DFT results

Task: estimate the rev-vdW-DF2 result for Sc(acac)3 in the solid state (molecular crystal, space group Pbca, 8 formula units per primitive cell, hypothetical packing copied from the V analogue) (remark: this method missed its lab check on differences between like compounds; melting and decomposition are ignored; this method overstates metal-organics' vapor pressures, on average over tenfold; this functional's sublimation energies depend on the pseudopotentials).
Answer: vapour pressure at 25 °C expressed as log₁₀(p/Pa) -4.4, vapour pressure at 75 °C expressed as log₁₀(p/Pa) -0.9, vapour pressure at 125 °C expressed as log₁₀(p/Pa) 1.7 and vapour pressure at 175 °C expressed as log₁₀(p/Pa) 3.6

Q: What does r²SCAN-D4//rev-vdW-DF2 give for solid Ga2(tmeda)(Me)6 (crystal of discrete molecules packed in P21/c, 2 f.u. in the primitive cell) (remark: the same calculation in rev-vdW-DF2 missed its lab check on differences between like compounds; melting and decomposition are ignored; this method overstates metal-organics' vapor pressures, on average over tenfold; a very soft mode may overstate the entropy and pressure)?
A: The vapour pressure at 25 °C expressed as log₁₀(p/Pa) is -1.1 and the vapour pressure at 50 °C expressed as log₁₀(p/Pa) is 0.4.

Q: What does r²SCAN-D4//rev-vdW-DF2 give for solid Ag(C10H10F7O2)(PEt3) (C10H10F7O2 has SMILES CC(C)(C)C(=O)C=C([O-])C(F)(F)C(F)(F)C(F)(F)F) (molecular crystal, space group Pbcn, 8 formula units per primitive cell) (remark: the same calculation in rev-vdW-DF2 missed its lab check on differences between like compounds; melting and decomposition are ignored; this method overstates metal-organics' vapor pressures, on average over tenfold; a very soft mode may overstate the entropy and pressure)?
A: The vapour pressure at 100 °C expressed as log₁₀(p/Pa) is 0.7.

Q: What does rev-vdW-DF2 give for crystalline W(tBuC5H4)2H2 (molecular solid, P-1, 2 f.u. per primitive cell, assumed isostructural with the molybdenum analogue) (remark: this method missed its lab check on differences between like compounds; melting and decomposition are ignored; this method overstates metal-organics' vapor pressures, on average over tenfold; this functional's sublimation energies depend on the pseudopotentials)?
A: The vapour pressure at 25 °C expressed as log₁₀(p/Pa) is -3.4, the vapour pressure at 75 °C expressed as log₁₀(p/Pa) is -0.5, the vapour pressure at 125 °C expressed as log₁₀(p/Pa) is 1.7, the vapour pressure at 175 °C expressed as log₁₀(p/Pa) is 3.4 and the T_sub(P_vap = 1 Torr) is 409 K.

Q: What does rev-vdW-DF2 give for solid Ga2(C4H11OSi)2(CH2SiMe3)4 (C4H11OSi has SMILES C[Si](C)(C)C[O-], CH2SiMe3 has SMILES C[Si](C)(C)[CH2-]) (molecular crystal, space group P-1, 2 formula units per primitive cell) (remark: this method missed its lab check on differences between like compounds; melting and decomposition are ignored; this method overstates metal-organics' vapor pressures, on average over tenfold; this functional's sublimation energies depend on the pseudopotentials)?
A: The vapour pressure at 25 °C expressed as log₁₀(p/Pa) is -8.2, the vapour pressure at 150 °C expressed as log₁₀(p/Pa) is 0.3, the vapour pressure at 200 °C expressed as log₁₀(p/Pa) is 2.5, the vapour pressure at 250 °C expressed as log₁₀(p/Pa) is 4.2 and the T_sub(P_vap = 1 Torr) is 464 K.

Task: estimate the PBE0-D4//rev-vdW-DF2 result for solid Mn2(C8H6)(CO)6 (C8H6 has SMILES C1=CC2=CC=CC2=C1) (molecular crystal, space group P-1, 1 formula unit per primitive cell) (remark: the same calculation in rev-vdW-DF2 missed its lab check on differences between like compounds; melting and decomposition are ignored; this method overstates metal-organics' vapor pressures, on average over tenfold).
Answer: vapour pressure at 25 °C expressed as log₁₀(p/Pa) -0.6, vapour pressure at 75 °C expressed as log₁₀(p/Pa) 2.0, vapour pressure at 125 °C expressed as log₁₀(p/Pa) 3.9, vapour pressure at 175 °C expressed as log₁₀(p/Pa) 5.4 and T_sub(P_vap = 1 Torr) 352 K

Task: estimate the rev-vdW-DF2 result for solid Pd(C10H5F7NO)2 (C10H5F7NO has SMILES [O-]C(=Cc1ccccn1)C(F)(F)C(F)(F)C(F)(F)F) (molecular crystal, space group P21/c, 2 formula units per primitive cell) (remark: this method missed its lab check on differences between like compounds; melting and decomposition are ignored; this method overstates metal-organics' vapor pressures, on average over tenfold; a very soft mode may overstate the entropy and pressure; this functional's sublimation energies depend on the pseudopotentials).
Answer: vapour pressure at 25 °C expressed as log₁₀(p/Pa) -8.8, vapour pressure at 175 °C expressed as log₁₀(p/Pa) 0.4, vapour pressure at 225 °C expressed as log₁₀(p/Pa) 2.2, vapour pressure at 275 °C expressed as log₁₀(p/Pa) 3.7 and T_sub(P_vap = 1 Torr) 495 K

Q: What does r²SCAN+rVV10//rev-vdW-DF2 give for the crystal of [Al(hfac)3] (molecular solid, P21/c, 4 f.u. per primitive cell, assumed isostructural with the chromium analogue) (remark: the same calculation in rev-vdW-DF2 missed its lab check on differences between like compounds; melting and decomposition are ignored; a very soft mode may overstate the entropy and pressure)?
A: The vapour pressure at 75 °C expressed as log₁₀(p/Pa) is -0.1.

Q: What does r²SCAN-D4//rev-vdW-DF2 give for solid-phase Os3(CO)10ClH (crystal of discrete molecules packed in P-1, 2 f.u. in the primitive cell) (remark: the same calculation in rev-vdW-DF2 missed its lab check on differences between like compounds; melting and decomposition are ignored; this method overstates metal-organics' vapor pressures, on average over tenfold)?
A: The vapour pressure at 0 °C expressed as log₁₀(p/Pa) is -1.2, the vapour pressure at 25 °C expressed as log₁₀(p/Pa) is 0.4, the vapour pressure at 50 °C expressed as log₁₀(p/Pa) is 1.8, the vapour pressure at 100 °C expressed as log₁₀(p/Pa) is 4.0 and the T_sub(P_vap = 1 Torr) is 330 K.

Task: estimate the rev-vdW-DF2 result for solid In2(mmp)2(Me)4 (crystal of discrete molecules packed in P21/c, 2 f.u. in the primitive cell) (remark: this method missed its lab check on differences between like compounds; melting and decomposition are ignored; this method overstates metal-organics' vapor pressures, on average over tenfold; this functional's sublimation energies depend on the pseudopotentials).
Answer: vapour pressure at 25 °C expressed as log₁₀(p/Pa) -2.8, vapour pressure at 75 °C expressed as log₁₀(p/Pa) 0.2, vapour pressure at 125 °C expressed as log₁₀(p/Pa) 2.3, vapour pressure at 175 °C expressed as log₁₀(p/Pa) 4.0 and T_sub(P_vap = 1 Torr) 393 K

Task: estimate the r²SCAN+rVV10//rev-vdW-DF2 result for solid Cu2(C10H19N2)2 (C10H19N2 has SMILES CC(C)(C)N=C1CCC(C)(C)[N-]1) (crystal of discrete molecules packed in P21/c, 2 f.u. in the primitive cell) (remark: the same calculation in rev-vdW-DF2 missed its lab check on differences between like compounds; melting and decomposition are ignored).
Answer: vapour pressure at 200 °C expressed as log₁₀(p/Pa) -0.1

Q: What does PBE0-D4//rev-vdW-DF2 give for solid Ru(C11H17)(C7H5F6) (C11H17 has SMILES CCc1c(C)c(C)[c-](C)c1C, C7H5F6 has SMILES C=C(C=C([CH2-])C(F)(F)F)C(F)(F)F) (molecular P21 phase with a 2-formula-unit primitive cell) (remark: the same calculation in rev-vdW-DF2 missed its lab check on differences between like compounds; melting and decomposition are ignored; this method overstates metal-organics' vapor pressures, on average over tenfold)?
A: The vapour pressure at 25 °C expressed as log₁₀(p/Pa) is 1.4, the vapour pressure at 75 °C expressed as log₁₀(p/Pa) is 3.5, the vapour pressure at 125 °C expressed as log₁₀(p/Pa) is 5.0, the vapour pressure at 175 °C expressed as log₁₀(p/Pa) is 6.2 and the T_sub(P_vap = 1 Torr) is 314 K.

Task: estimate the PBE0-D4//rev-vdW-DF2 result for solid Cu4(C3F5O2)4 (C3F5O2 has SMILES O=C([O-])C(F)(F)C(F)(F)F) (ordered model of a disordered molecular solid, P-1 symmetry, primitive-cell Z = 2) (remark: the same calculation in rev-vdW-DF2 missed its lab check on differences between like compounds; melting and decomposition are ignored; this method overstates metal-organics' vapor pressures, on average over tenfold; the crystal's bond lengths may be wrong, to judge by measurements; a very soft mode may overstate the entropy and pressure).
Answer: vapour pressure at 100 °C expressed as log₁₀(p/Pa) -0.1

Task: estimate the rev-vdW-DF2 result for solid C18H45B3N6 (SMILES CC(C)N(B1NB(N(C(C)C)C(C)C)NB(N(C(C)C)C(C)C)N1)C(C)C) (molecular crystal, space group Cc, 2 formula units per primitive cell) (remark: this method missed its lab check on differences between like compounds; melting and decomposition are ignored; this functional's sublimation energies depend on the pseudopotentials).
Answer: vapour pressure at 25 °C expressed as log₁₀(p/Pa) -6.1, vapour pressure at 125 °C expressed as log₁₀(p/Pa) 0.0, vapour pressure at 175 °C expressed as log₁₀(p/Pa) 2.0, vapour pressure at 225 °C expressed as log₁₀(p/Pa) 3.6 and T_sub(P_vap = 1 Torr) 452 K

Q: What does rev-vdW-DF2 give for solid Nd(C12H22NO2)3 (C12H22NO2 has SMILES CCC(C=C([O-])C(C)(C)C)=NCCOC) (crystal of discrete molecules packed in P-1, 2 f.u. in the primitive cell) (remark: this method missed its lab check on differences between like compounds; melting and decomposition are ignored; this method overstates metal-organics' vapor pressures, on average over tenfold; this functional's sublimation energies depend on the pseudopotentials)?
A: The vapour pressure at 25 °C expressed as log₁₀(p/Pa) is -12.6, the vapour pressure at 225 °C expressed as log₁₀(p/Pa) is 0.3, the vapour pressure at 275 °C expressed as log₁₀(p/Pa) is 2.0, the vapour pressure at 325 °C expressed as log₁₀(p/Pa) is 3.5 and the T_sub(P_vap = 1 Torr) is 551 K.

Q: What does PBE0-D4//rev-vdW-DF2 give for solid Cr(C6H5Cl)(CO)3 (C6H5Cl has SMILES Clc1ccccc1) (molecular P212121 phase with a 4-formula-unit primitive cell) (remark: the same calculation in rev-vdW-DF2 missed its lab check on differences between like compounds; melting and decomposition are ignored; this method overstates metal-organics' vapor pressures, on average over tenfold)?
A: The vapour pressure at 25 °C expressed as log₁₀(p/Pa) is -1.0, the vapour pressure at 50 °C expressed as log₁₀(p/Pa) is 0.3, the vapour pressure at 100 °C expressed as log₁₀(p/Pa) is 2.4, the vapour pressure at 150 °C expressed as log₁₀(p/Pa) is 4.0 and the T_sub(P_vap = 1 Torr) is 366 K.

Q: What does r²SCAN-D4//rev-vdW-DF2 give for solid Ga2(C7H10F6NO2)2(Me)4 (C7H10F6NO2 has SMILES COCCNCC([O-])(C(F)(F)F)C(F)(F)F) (molecular solid, P21/c, 2 f.u. per primitive cell, assumed isostructural with the indium analogue) (remark: the same calculation in rev-vdW-DF2 missed its lab check on differences between like compounds; melting and decomposition are ignored; this method overstates metal-organics' vapor pressures, on average over tenfold; the molecule's bonds changed as the crystal relaxed, so its structure may be wrong; the molecule's bonding changes as it leaves the crystal)?
A: The vapour pressure at 25 °C expressed as log₁₀(p/Pa) is 0.0, the vapour pressure at 75 °C expressed as log₁₀(p/Pa) is 2.5, the vapour pressure at 125 °C expressed as log₁₀(p/Pa) is 4.3 and the T_sub(P_vap = 1 Torr) is 340 K.

Task: estimate the rev-vdW-DF2 result for solid Cu(tfac)2 (crystalline molecular solid, P-1 symmetry, primitive-cell Z = 1) (remark: this method missed its lab check on differences between like compounds; melting and decomposition are ignored; this method overstates metal-organics' vapor pressures, on average over tenfold; a very soft mode may overstate the entropy and pressure; this functional's sublimation energies depend on the pseudopotentials).
Answer: vapour pressure at 75 °C expressed as log₁₀(p/Pa) 0.1

Task: estimate the rev-vdW-DF2 result for solid Re(Et)O3 (crystal of discrete molecules packed in P21/c, 4 f.u. in the primitive cell) (remark: this method missed its lab check on differences between like compounds; melting and decomposition are ignored; this method overstates metal-organics' vapor pressures, on average over tenfold; this functional's sublimation energies depend on the pseudopotentials).
Answer: vapour pressure at -50 °C expressed as log₁₀(p/Pa) -0.7, vapour pressure at 0 °C expressed as log₁₀(p/Pa) 2.1, vapour pressure at 25 °C expressed as log₁₀(p/Pa) 3.2, vapour pressure at 50 °C expressed as log₁₀(p/Pa) 4.1 and T_sub(P_vap = 1 Torr) 273 K

Task: estimate the PBE0-D4//rev-vdW-DF2 result for solid Hf2(acac)2(OiPr)6 (molecular crystal, space group P-1, 1 formula unit per primitive cell, hypothetical packing copied from the Zr analogue) (remark: the same calculation in rev-vdW-DF2 missed its lab check on differences between like compounds; melting and decomposition are ignored; this method overstates metal-organics' vapor pressures, on average over tenfold).
Answer: vapour pressure at 25 °C expressed as log₁₀(p/Pa) -0.8, vapour pressure at 100 °C expressed as log₁₀(p/Pa) 3.9, vapour pressure at 150 °C expressed as log₁₀(p/Pa) 6.1, vapour pressure at 200 °C expressed as log₁₀(p/Pa) 7.8 and T_sub(P_vap = 1 Torr) 340 K

Q: What does rev-vdW-DF2 give for solid Pd(C8H5F3NO)2 (C8H5F3NO has SMILES [O-]C(=Cc1ccccn1)C(F)(F)F) (crystal of discrete molecules packed in P-1, 2 f.u. in the primitive cell) (remark: this method missed its lab check on differences between like compounds; melting and decomposition are ignored; this method overstates metal-organics' vapor pressures, on average over tenfold; a very soft mode may overstate the entropy and pressure; this functional's sublimation energies depend on the pseudopotentials)?
A: The vapour pressure at 25 °C expressed as log₁₀(p/Pa) is -6.9, the vapour pressure at 150 °C expressed as log₁₀(p/Pa) is 0.5, the vapour pressure at 200 °C expressed as log₁₀(p/Pa) is 2.4, the vapour pressure at 250 °C expressed as log₁₀(p/Pa) is 3.8 and the T_sub(P_vap = 1 Torr) is 466 K.

Task: estimate the rev-vdW-DF2 result for solid C4ClF10Sb (SMILES FC(F)(F)[C](F)(F)[Sb]([Cl])[C](F)(F)C(F)(F)F) (crystal of discrete molecules packed in P21/c, 4 f.u. in the primitive cell) (remark: this method missed its lab check on differences between like compounds; melting and decomposition are ignored; the crystal's bond lengths may be wrong, to judge by measurements; this functional's sublimation energies depend on the pseudopotentials).
Answer: vapour pressure at -50 °C expressed as log₁₀(p/Pa) -0.6, vapour pressure at 0 °C expressed as log₁₀(p/Pa) 2.6, vapour pressure at 25 °C expressed as log₁₀(p/Pa) 3.8, vapour pressure at 50 °C expressed as log₁₀(p/Pa) 4.8 and T_sub(P_vap = 1 Torr) 265 K